DFT results

When rhombohedral zinc diphosphide (R3m) is calculated with optPBE-vdW, the calculated band-gap energy is 0.00 eV. As measured, ZnP2 (β) has a band gap of 1.6 eV (single crystal, direct, forbidden transition, E perpendicular to c, optical absorption).
When orthorhombic CsAlSe2 (Immm) (under 8 GPa) is calculated with MVS, the calculated band-gap energy is 3.01 eV.